Calculated properties

compound & case & theory & remark & trap depth Ec − Et (−1/0) [eV] & acceptor ionization energy (−1/0) [eV] \\
\hline
substitutional nitrogen impurity (N_O) in amorphous InGaZnO4 & former O site (originally 3 × In at 2.06/2.21/2.24 Å, 1 × Zn at 2.16 Å) & DD-PBE0 & a learned potential made the glass; not checked against measurements, and a related check on crystals missed; a single hole may be bound too weakly; one site in one model; includes a lasting rearrangement of the glass & 1.45 & 2.06 \\